Simulation summary

[DFT-PBEsol] InGa4As2Sb3 (I-4m2), (100) surface, 6.4 Å film (remark: doubtful): work function = 4.60 eV